First-principles data

PBE0-D3(BJ)//ωB97X-D3(BJ) gives gaseous PdO2 (name: palladium dioxide) (remark: a ground state's spin is unsure) an electronic energy of the quintet relative to the triplet of 0.14 eV.

r2SCAN+rVV10 gives a free-standing θ-Al2O3(100) slab (C2/m) with 6 cation layers (indexed on a 11.8 × 2.9 × 5.6 Å cell, 2×1 cell, with 2 × (O replaced by NH) on each face per 33 Å² cell) (remark: not checked against measurements) a mean bond length in cation layer 1 (counted from the surface, mean of both faces) of 1.860 Å, a mean bond length in cation layer 2 (counted from the surface, mean of both faces) of 1.849 Å and a mean bond length in cation layer 3 (counted from the surface, mean of both faces) of 1.850 Å.

PBE0-D3(BJ)//ωB97X-D3(BJ) gives gaseous In(vinyl)3 (name: trivinylindium) (remark: not checked against measurements) a vertical ionization energy of 8.96 eV, an adiabatic ionization energy of 8.08 eV, a vertical electron affinity of 0.23 eV, an adiabatic electron affinity of 0.57 eV and an anion vertical detachment energy of 1.27 eV.

HSE06 gives a vacancy on the Ga sublattice next to a H interstitial defect (V_Ga–H_i) in GaN (charge 0, spin 1, about Cs symmetry, nucleus: Ga with 4 N at 1.93 to 1.94 Å, 1.94 Å from the atom with the most spin, mean of 2 alike) a quadrupole coupling eQVzz/h of ⁶⁹Ga of 9.99 MHz, a field-gradient asymmetry η of 0.24, a net spin on the atom (in its Voronoi cell) of -0.001 electrons, a net s spin on the atom (in its PAW sphere) of -0.005 electrons, a net p spin on the atom (in its PAW sphere) of -0.009 electrons and a net d spin on the atom (in its PAW sphere) of 0.010 electrons.

r2SCAN+rVV10 gives a rearranged form of fluorinated monoclinic ZrO2(-111), with F, after replacing 2.3 O per nm² by 2 F each (1.33 nm² cell) (remark: a rebuilt layer, which a real surface needn't reach) a mean Bader charge before the modification (surface Zr bonded to 1 F of the added atoms) of 2.73 e, a mean Bader charge after the modification (surface Zr bonded to 1 F of the added atoms) of 2.74 e, a mean length of the intact back bonds to F, O before the modification (surface Zr bonded to 1 F of the added atoms) of 2.179 Å and a mean length of the intact back bonds to F, O after the modification (surface Zr bonded to 1 F of the added atoms) of 2.221 Å.

rev-vdW-DF2//r2SCAN+rVV10 gives acetic acid adsorbed on dried amorphous SiO2, with strained, exposed Si and 1.4 free OH per nm² (coverage 0.69 per nm², reacted: split into C2H3O2 (on Si) and H (on O), 1 O-H bond opened) (remark: the same calculation in r2SCAN+rVV10 missed its lab check; one small patch, and a learned potential made the glass; the surface is metastable, as it has a lower form; other products may be lower) a reactive adsorption energy from the gas (negative if exothermic) of -2.08 eV.

B2GP-PLYP-D3(BJ)//ωB97X-D3(BJ) gives the gas-phase dissociative electron attachment e⁻ + GeMeEt → GeEt⁻ + CH3 (remark: not checked against measurements) a thermochemical threshold energy at 0 K of 1.88 eV.

optB88-vdW//rev-vdW-DF2 gives the C2H5* → C2H4* + H* step on the Si-terminated RhSi(011) slab (MnP prototype, axes b < a < c) (remark: not checked against measurements) a reaction energy (each species adsorbed separately) of 0.55 eV.